{"formula": "ordered Ga₀.₈₇₅Al₀.₁₂₅As", "sg": "F4̄3m", "case": "Mgᵢ, atomically ordered alloy, each species in equilibrium with its pure elemental phase", "xc": "r2SCAN with HSE06 band edges", "remark": "a lower state may be missing; not checked against measurements", "formation energy with Fermi level in mid gap [eV]": 1.25, "most stable charge with Fermi level in mid gap [e]": 2}